Simulation summary

Crystal, Theory, Result
AgMg (110)/HfO2 (101) (tetragonal zirconia structure) stack, r2SCAN+rVV10 with HSE06 band edges, n-type SBH 1.85 eV
hexagonal Ta4AlC3 (0001)/fluorite CaF2 (110), r2SCAN+rVV10, minimum distance across the interface d_min 1.81 Å; potential step due to the interface dipole 3.02 eV